DFT results

Calculations on Ca1 Pd2 Ti1 (P4/mmm, No. 123) with r2SCAN yield an electrons per atom (filled shells, Ti 3d) of 2.8, a band centre from the Fermi level (filled shells, Ti 3d) of -2.27 eV, an electrons per atom (filled shells, Pd 4d) of 9.4 and a band centre from the Fermi level (filled shells, Pd 4d) of -3.52 eV.

With r2SCAN, we obtain for Y3Pd4Sn (Pm) a unscreened plasma energy of free electrons of 3.39 eV, a least unscreened plasma energy over polarisations of 2.73 eV, a lowest plasmon of 11.26 eV, a plasmonic quality −ε1/ε2 at 633 nm of 0.24, a sunlight absorbed by an opaque piece of 43 % and a daylight through a 10 nm film of 34 %.

With r2SCAN, we obtain for Cu6 In1 Pd12 (R-3, No. 148) a nearest neighbours (Pd–Cu) of 2.65 Å, a nearest neighbours (Pd–Pd) of 2.65 Å and a nearest neighbours (Pd–In) of 2.77 Å.

Calculations on B6 Na2 O11 Zn1 (C2/c, No. 15) with r2SCAN yield a r2SCAN gap without the coupling of 5.41 eV.

When Be2(BO3)(OH)(H2O) (berborite) is measured, the density is 2.05 g/cm³. With r2SCAN+rVV10, we obtain for Be2(BO3)(OH)·H2O (P1, No. 1) a shear modulus of 50.8 GPa, a Young's modulus of 126 GPa, a Poisson ratio of 0.24, a density of 2.09 g/cm³, a hydrostatic bulk modulus of 60.5 GPa and a universal anisotropy index of 4.1.

Calculations on Ir1 Mg1 Nb1 Ni1 (F-43m, No. 216) with r2SCAN yield a sunlight absorbed by an opaque piece of 44 %, a daylight through a 10 nm film of 20 % and a mean interband ε2 from 800 to 2500 nm of 49.

Calculations on Bi4 Cu3 La3 (I-43d, No. 220) with r2SCAN+rVV10 shifted to the HSE06 gap yield a direct absorption at 589 nm of 58 per μm and an efficiency of an ideal solar cell 0.5 μm thick by direct absorption of 14.2 %.

Calculations on Ga9 Ge2 Ni1 Sm2 (P4/nmm, No. 129) with r2SCAN yield a states at the Fermi level of 0.22 per eV per atom.